Calculated properties

α-cristobalite SiO2(101) with 4.9 single silanols per nm², band of the Si-O stretch of OH bonded to Hf and Si (mixed with the Si-O stretch of OH bonded to Ga and Si; one mode per cell) at the reacting site after the step Ga-O-H* + HfCl4 → Ga-O-HfCl3* + HCl (earlier: GaMe3 binds at O-H and loses Me as CH4, then H2O replaces the grafted group's Me with OH, releasing CH4 (twice)), 1.6 nm² cell | rev-vdW-DF2 (remark: the product may have lower forms) | bond length averaged over the stretching bonds 1.681 Å